HISS gives a (010)-oriented CuV5 surface in Cmmm (d_slab = 12.0 Å) a work function of 4.42 eV. PBEsol gives a (10-10)-oriented Cu5Rh surface in R32 (d_slab = 5.1 Å) a computed band gap of 0.00 eV. HSE06 predicts that a (11-20)-oriented MoWZn2N4 surface in P-6m2 (d_slab = 5.8 Å) (remark: doubtful: the run may have ended in a false, metastable or unconverged electronic or spin state) has a work function of 3.92 eV. TM gives CuSO3 in C2/m a computed widest gap near the Fermi level of 2.354 eV and a computed gap between filled and empty levels of 0.632 eV. PBEsol+U gives the point defect S(O) (site 2 of 3) in AlFeLi2O4 in Pmn21 (site fraction 1/16) a net spin moment of the cell of 20 μB and a largest spin moment on one atom of 4.090 μB. PET-MAD-S 1.6 (machine-learned potential) predicts that a neutral Cu vacancy (12-fold site) in YCu3Ga2 in P63/mmc (36-atom cell, from the pure elements) has a formation energy of 1.28 eV. PET-OMat-S (machine-learned potential) predicts that Fe substituting for Rh (site 1 of 4) in Rh8Pt3 in C2/m (1 in 24) has a substitution energy of -0.29 eV. r²SCAN predicts that Au12ZnCu3 in Im-3m has a density of 16.71 g/cm³, a mean distance to the nearest neighbour of 2.839 Å, a lattice constant a of 8.044 Å, a mean distance from Cu to its 12 nearest neighbours of 2.842 Å and a mean distance from Zn to its 12 nearest neighbours of 2.849 Å. r²SCAN gives SnLiRbF6 in P312 a lattice constant a of 5.341 Å, a lattice constant c of 6.132 Å, a density of 3.564 g/cm³, a mean distance to the nearest neighbour of 2.076 Å and a shortest distance between two atoms of 1.976 Å. HSE06 predicts that Mg2STe in I-42d has a bulk modulus of 48 GPa. rMS-RPBEl gives GaPdY2 in Fm-3m a computed band gap of 0.00 eV. PBEsol gives Mg3Y3CuZnAl in P-6 a density of states within about 0.4 eV of the Fermi level of 0.768 states/eV per atom. PBEsol predicts that a (11-20)-oriented FeNaCs2H6 surface in P-3m1 (d_slab = 12.3 Å) has an ionization potential of 2.32 eV. rVV10 gives a (100)-oriented SnSc2O2 surface in I4/mmm (d_slab = 3.6 Å) a density of states within about 0.2 eV of the Fermi level of 0.799 states/eV per atom. rVV10 predicts that the neutral point defect V(Te) (site 3 of 5) in Pt4TiSe5Te5 in P3m1 (45-atom supercell) has a density of states within about 0.4 eV of the Fermi level of 0.456 states/eV per atom, a spin polarisation near the Fermi level of 7.81 % and a largest spin moment on one atom of 0.169 μB. HSE06 gives a neutral K vacancy in KLa2TaO6 in C2/m (40-atom cell) a computed widest gap near the Fermi level of 5.036 eV, a computed gap between filled and empty levels of 0.223 eV, a net spin moment of the cell of 1 μB and a largest spin moment on one atom of 0.411 μB. HSE06 predicts that CaBa2GeTe4 in P2/m has a volume of 36.3 Å³/atom. HSE06 gives CuGe in P63/mmc (remark: doubtful: it includes the strain energy of another functional's geometry) a formation energy of 0.14 eV/atom. HSE06 gives the neutral point defect V(Cl) in MnPbAg2Cl6 in R-3 (30-atom supercell) a computed gap between filled and empty levels of 0.983 eV, a net spin moment of the cell of 14 μB and a largest spin moment on one atom of 4.623 μB. TASK gives Cu3Ag7 in P4/mmm a density of states within about 0.2 eV of the Fermi level of 0.260 states/eV per atom. r2SCAN+SOC predicts that Sr3Pt4Zn4 in I-43m has a density of states within about 0.4 eV of the Fermi level of 0.360 states/eV per atom. PBEsol predicts that the point defect Nb(Cu) in chalcopyrite GaCuS2 in I-42d (site fraction 1/10) has a computed widest gap near the Fermi level of 0.842 eV and a computed gap between filled and empty levels of 0.000 eV. Measurements on undoped GaCuS2 (I-42d) find a band gap of 2.4 eV. optPBE-vdW gives a (11-20)-oriented SnCu2P2 surface in P-3m1 (d_slab = 7.6 Å) a work function of 4.73 eV. PBEsol gives Ta2Zr4Si3C2 in C2 a density of states within about 0.4 eV of the Fermi level of 0.433 states/eV per atom, a shear modulus (Hill average) of 48.36 GPa, a Young's modulus (Hill average) of 129.1 GPa, an energy of mixing from Zr4Ta2C5 and Zr4Ta2Si5 in the C2/m structure of 195.6 meV/atom, a Poisson's ratio (Hill average) of 0.335 and a longitudinal speed of sound in a polycrystal of 5.051 km/s. HSE06 gives the (010) surface of HfGeO4 in P21212 (10.0 Å film) an electron affinity of 2.85 eV. vdW-DF3-opt1 predicts that Rb2Cs2OBr2 in I4/mmm has an electron effective mass of 0.37 m_e. r²SCAN gives the point defect Te(Sb) in SnCsSb in P3m1 (site fraction 1/9) (remark: doubtful) a substitution energy of -0.02 eV. LDA predicts that a (11-20)-oriented Mo3Ti2 surface in R-3m (d_slab = 6.6 Å) (remark: doubtful: it includes the strain energy of another functional's geometry) has a surface energy of 2.88 J/m2. OFR2 predicts that the neutral point defect V(P) (site 2 of 2) in Al6GaP3As4 in P-1 (28-atom supercell, referenced to the pure elements) (remark: doubtful: it includes the strain energy of another functional's geometry) has a formation energy of 0.87 eV. TASK gives a (0001)-oriented W3Nb4 surface in R-3m (d_slab = 19.4 Å) (remark: doubtful) a density of states within about 0.2 eV of the Fermi level of 0.643 states/eV per atom. r²SCAN predicts that Sn2PtLa in P21/m has a density of states within about 0.4 eV of the Fermi level of 0.355 states/eV per atom. PBEsol+DMFT predicts that a (100)-oriented CuSr2O2ClBr surface in I4mm (d_slab = 3.9 Å) has a largest lasting moment of a d shell in the paramagnet of 0.863 μB and a largest instantaneous moment of a d shell of 0.943 μB.